Computed values

Within r2SCAN meta-GGA, YSc5N6 (C2/m) (at a temperature of 600 K) is found to have a force from third-order IFCs as % of that from second-order IFCs at classical thermal displacements of 15 and a percent 4-phonon contribution to τ⁻¹ of heat-carrying phonons of 10. Y2ZnRhO6 (P2_1/c) was studied in r2SCAN meta-GGA, where its first moment of the normalized yttrium partial phonon density of states equals 171 cm^-1, its first moment of the normalized zinc partial phonon density of states equals 183 cm^-1, its first moment of the normalized rhodium partial phonon density of states equals 260 cm^-1 and its first moment of the normalized oxygen partial phonon density of states equals 412 cm^-1. Within r2SCAN meta-GGA, BaSc2(P2O7)2 (P-1) (at a temperature of 600 K) is found to have an intragranular κ_lat along the a axis (grain size 100 nm) of 1.5 W/(m K), a κL along b in a single 100 nm grain of 1.4 W/(m K) and a grain-interior phonon thermal conductivity parallel to c at 100 nm grain size of 1.4 W/(m K). Within r2SCAN meta-GGA, Sr2MgMoN4 (Pmmn) (remark: has imaginary modes) is found to have a largest imaginary phonon frequency of -44 cm^-1, an upper limit of the phonon spectrum of 939 cm^-1 and a zone-center wavenumber νLO of the highest longitudinal mode of 939 cm^-1. Within r2SCAN meta-GGA, DyTaO4 (C2/c) (at 600 K) is found to have a lattice thermal conductivity (κl) along [100] of 3.6 W/(m K), a lattice contribution to the b-axis thermal conductivity of 2.5 W/(m K) and a c-axis lattice thermal conductivity of 3.5 W/(m K). Within r2SCAN meta-GGA, ZrMo2 Laves phase is found to have a ρ(300 K) of 13.0 μΩ·cm. Within r2SCAN meta-GGA, Tl2Cu2NpS4 (C2/m) is found to have an average on-site force constant of Tl of 21 N/m, an average on-site force constant of Cu of 59 N/m, an average on-site force constant of Np of 191 N/m and an average on-site force constant of S of 99 N/m. Within r2SCAN + SOC, mobile holes (h⁺) in thallium chloroplatinate (Tl2PtCl6) (Fm-3m) is found to have an absolute Seebeck coefficient S(T = 300 K) at doping level N = 1e+18 cm⁻³ of 756 μV/K, an absolute Seebeck coefficient S(T = 300 K) at doping level N = 1e+19 cm⁻³ of 557 μV/K, an absolute Seebeck coefficient S(T = 300 K) at doping level N = 1e+20 cm⁻³ of 359 μV/K and an absolute Seebeck coefficient S(T = 300 K) at doping level N = 1e+21 cm⁻³ of 161 μV/K. Within r2SCAN + SOC, electron transport in Ge4SiS6 (Cc) is found to have an absolute Seebeck coefficient S(T = 300 K) at doping level N = 1e+18 cm⁻³ of -583 μV/K, an absolute Seebeck coefficient S(T = 300 K) at doping level N = 1e+19 cm⁻³ of -385 μV/K, an absolute Seebeck coefficient S(T = 300 K) at doping level N = 1e+20 cm⁻³ of -192 μV/K and an absolute Seebeck coefficient S(T = 300 K) at doping level N = 1e+21 cm⁻³ of -56 μV/K. Within r2SCAN meta-GGA, Cu11V6O26 (P-1) (at a temperature of 600 K) is found to have a median phonon MFP for thermal transport of 8.1 nm, a median speed of heat-carrying phonons of 2.7 km s⁻¹ and a median lifetime of the phonons responsible for heat conduction of 2.7 ps. Within r2SCAN meta-GGA, anatase titania is found to have a first moment of the normalized titanium partial phonon density of states of 295 cm^-1 and a first moment of the normalized oxygen partial phonon density of states of 435 cm^-1. Within r2SCAN meta-GGA, metanatrolite (Na2Al2Si3O10) (C2) (remark: signs depend on the cell's orientation) is found to have a piezoelectric strain coefficient d34 of -0.2 pC/N and a piezoelectric strain coefficient d36 of 3.0 pC/N.